First-principles data

Q: What does r2SCAN+rVV10 give for the rhombohedral LaAlO₃(01-12)/Nb(100) interface, which rearranged (remark: this method missed its lab check)?
A: The static dielectric constant κ of the film's parent bulk crystal perpendicular to the interface is 25.7 and the bulk ε_∞ of the film material along the surface normal is 4.44.

Task: estimate the r2SCAN+rVV10 result for the BeO(10-10)/RuAl(100) interface (remark: this method missed its lab check).
Answer: static dielectric constant κ of the film's parent bulk crystal perpendicular to the interface 6.71 and bulk ε_∞ of the film material along the surface normal 2.95